Calculated properties

HfZrN(10-11) slab [P3m1] by r²SCAN (remark: on the HfN side of (10−11), with the saddle 0.55 eV below the gas) => r²SCAN barrier height E_b for dissociative chemisorption of gaseous H₂O 0.00 eV
Hf₅Zr₃N₂(20-1) slab [C2/m] by r²SCAN (remark: on (20−1)) => r²SCAN barrier height E_b for dissociative chemisorption of gaseous H₂O 0.00 eV
Fe₇Ni(100) slab [Im-3m] by r²SCAN (remark: on the Fe3Ni side of (100), with the saddle 0.16 eV below the gas) => r²SCAN barrier height E_b for dissociative chemisorption of gaseous H₂O 0.00 eV
DyNi₄In₆(110) slab [I-42m] by r²SCAN (remark: on the DyNi2In2 side of (110), with the saddle 0.62 eV below the gas) => r²SCAN barrier height E_b for dissociative chemisorption of gaseous H₂O 0.00 eV
Cu₆InGe(001) slab [Pmm2] by r²SCAN (remark: on the CuGe side of (001), O next to Cu, H to Ge) => r²SCAN barrier height E_b for dissociative chemisorption of gaseous H₂O 0.76 eV, r²SCAN barrier height ΔE‡ for dissociating adsorbed H₂O 1.18 eV, H₂O dissociation TS energy (r2SCAN) 0.76 eV, dissociative chemisorption energy of H₂O with fragments on neighbouring sites at the r²SCAN level 0.18 eV
Sc₃AsTe₂(10-1) slab [C2/m] by r²SCAN (remark: on (10−1), with the saddle 0.01 eV below the gas) => r²SCAN barrier height E_b for dissociative chemisorption of gaseous H₂O 0.00 eV
TbCoGe(101) slab [Pnma] by r²SCAN (remark: on (101)) => r²SCAN barrier height E_b for dissociative chemisorption of gaseous H₂O 0.00 eV
CrGa₄(110) slab [Im-3m] by r²SCAN (remark: on (110), next to Cr) => r²SCAN barrier height E_b for dissociative chemisorption of gaseous H₂O 0.06 eV, r²SCAN barrier height ΔE‡ for dissociating adsorbed H₂O 0.65 eV, H₂O dissociation TS energy (r2SCAN) 0.065 eV
TmCu₂Ge₂(103) slab [I4/mmm] by r²SCAN (remark: on (103), with the saddle 0.23 eV below the gas) => r²SCAN barrier height E_b for dissociative chemisorption of gaseous H₂O 0.00 eV
FeNi₄(151) slab [Cmmm] by r²SCAN (remark: on (151), O next to Fe, H to Fe and Ni) => r²SCAN barrier height E_b for dissociative chemisorption of gaseous H₂O 0.32 eV, r²SCAN barrier height ΔE‡ for dissociating adsorbed H₂O 0.85 eV, H₂O dissociation TS energy (r2SCAN) 0.319 eV
rock-salt HfN(100) slab [Fm-3m] by r²SCAN (remark: on (100), with the saddle 0.43 eV below the gas) => r²SCAN barrier height E_b for dissociative chemisorption of gaseous H₂O 0.00 eV
MgZr₈(110) slab [I4/mmm] by r²SCAN (remark: on the Zr side of (110), with the saddle 0.74 eV below the gas) => r²SCAN barrier height E_b for dissociative chemisorption of gaseous H₂O 0.00 eV